First-principles data

Q: What does HSE06+SOC give for electrons in MgTiRhAl [F-43m]?
A: The thermopower at 600 K for a doping level of 1e+18 cm⁻³ is -708 μV K⁻¹, the thermopower at 600 K for a doping level of 1e+19 cm⁻³ is -511 μV K⁻¹, the thermopower at 600 K for a doping level of 1e+20 cm⁻³ is -315 μV K⁻¹ and the thermopower at 600 K for a doping level of 1e+21 cm⁻³ is -139 μV K⁻¹.

Task: estimate the r²SCAN+SOC result for n-type conduction in Ho2O2Se [P-3m1].
Answer: thermopower at 600 K for a doping level of 1e+18 cm⁻³ -589 μV K⁻¹, thermopower at 600 K for a doping level of 1e+19 cm⁻³ -392 μV K⁻¹, thermopower at 600 K for a doping level of 1e+20 cm⁻³ -205 μV K⁻¹ and thermopower at 600 K for a doping level of 1e+21 cm⁻³ -73 μV K⁻¹

Task: estimate the HSE06+SOC result for electrons in KCa(CO3)F [P-6m2].
Answer: thermopower at 600 K for a doping level of 1e+18 cm⁻³ -519 μV K⁻¹, thermopower at 600 K for a doping level of 1e+19 cm⁻³ -323 μV K⁻¹ and thermopower at 600 K for a doping level of 1e+20 cm⁻³ -143 μV K⁻¹

Q: What does HSE06+SOC give for free holes in InBiBa2S5 [Cmc21]?
A: The thermopower at 600 K for a doping level of 1e+18 cm⁻³ is 645 μV K⁻¹, the thermopower at 600 K for a doping level of 1e+19 cm⁻³ is 447 μV K⁻¹, the thermopower at 600 K for a doping level of 1e+20 cm⁻³ is 254 μV K⁻¹ and the thermopower at 600 K for a doping level of 1e+21 cm⁻³ is 77 μV K⁻¹.

Q: What does HSE06+SOC give for electrons in spinel MgRh2O4 [Fd-3m]?
A: The thermopower at 600 K for a doping level of 1e+18 cm⁻³ is -679 μV K⁻¹, the thermopower at 600 K for a doping level of 1e+19 cm⁻³ is -481 μV K⁻¹, the thermopower at 600 K for a doping level of 1e+20 cm⁻³ is -286 μV K⁻¹ and the thermopower at 600 K for a doping level of 1e+21 cm⁻³ is -116 μV K⁻¹.

Q: What does HSE06+SOC give for holes in ZnGaAlTe4 [I-4]?
A: The thermopower at 600 K for a doping level of 1e+18 cm⁻³ is 576 μV K⁻¹, the thermopower at 600 K for a doping level of 1e+19 cm⁻³ is 379 μV K⁻¹, the thermopower at 600 K for a doping level of 1e+20 cm⁻³ is 193 μV K⁻¹ and the thermopower at 600 K for a doping level of 1e+21 cm⁻³ is 68 μV K⁻¹.

Q: What does r²SCAN+SOC give for holes in C10H18O4Pb [P-1]?
A: The thermopower at 600 K for a doping level of 1e+18 cm⁻³ is 714 μV K⁻¹, the thermopower at 600 K for a doping level of 1e+19 cm⁻³ is 516 μV K⁻¹, the thermopower at 600 K for a doping level of 1e+20 cm⁻³ is 317 μV K⁻¹ and the thermopower at 600 K for a doping level of 1e+21 cm⁻³ is 113 μV K⁻¹.

Task: estimate the HSE06 hybrid DFT result for n-type conduction in TbNaSe2 [R-3m].
Answer: thermopower at 600 K for a doping level of 1e+18 cm⁻³ -609 μV K⁻¹, thermopower at 600 K for a doping level of 1e+19 cm⁻³ -412 μV K⁻¹, thermopower at 600 K for a doping level of 1e+20 cm⁻³ -221 μV K⁻¹ and thermopower at 600 K for a doping level of 1e+21 cm⁻³ -74 μV K⁻¹